First-principles data

| formula | space group | system | theory | remark | density of states within about 0.4 eV of the Fermi level [states/eV per atom] |
|---|---|---|---|---|---|
| YCuSi | P-6m2, No. 187 | neutral antisite copper on the yttrium sublattice (Cu<sub>Y</sub>), 36-atom simulation cell | r²SCAN+SOC | - | 0.520 |
| La<sub>8</sub>As<sub>3</sub>PSe<sub>4</sub> | R-3m, No. 166 | chlorine atom occupying a selenium lattice site (Cl<sub>Se</sub>) (site 1 of 2), 1 out of 8 | r²SCAN+rVV10 | - | 0.437 |
| La<sub>5</sub>B<sub>2</sub>N<sub>4</sub>O<sub>2</sub> | P-1, No. 2 | neutral vacant lanthanum site (Va<sub>La</sub>) (6-fold site), 26-atom simulation cell | DFT (LDA) | - | 0.169 |
| YIn3N4 | Pm-3m | neutral Y vacancy, 32-atom cell | LAK | doubtful: the average over energy may be far from the value at the Fermi level itself, and can even change the other way | 0.569 |
| Bi<sub>2</sub>Pd | Pa-3, No. 205 | - | hybrid DFT (HSE06) | - | 0.382 |
| Zn<sub>3</sub>Al<sub>2</sub>Sn<sub>3</sub>N<sub>8</sub> | Pm, No. 6 | germanium atom occupying a tin lattice site (Ge<sub>Sn</sub>) (site 1 of 3), 1 out of 6 | hybrid DFT (HSE06) | - | 0.066 |
| Sr2Pt4NiSi3 | P-4m2 | - | HISS | - | 0.436 |
| NbRu<sub>3</sub>Al<sub>2</sub> | P4/mmm, No. 123 | zinc atom occupying an aluminum lattice site (Zn<sub>Al</sub>), 1 out of 8 | DFT (PBEsol) | - | 0.512 |